DFT results

We ran ωB97M-V/SMD//B3LYP-D4 on the intermediate in the aqueous cleavage of the Si-B bond of SiH2(OH)-BH3⁻ (a cluster model of boron-doped silicon) by F⁻ (3 further explicit waters, etchant at 1 mol/L, direct path with no adduct; at this point: with the bond whole) (remark: continuum solvation is poor at so high a charge) and found that its Si–B(leaving group) Wiberg bond index is 0.24, its IAO charge on the central Si atom is 1.24 e and its IAO atomic charge on the departing B atom is -0.34 e.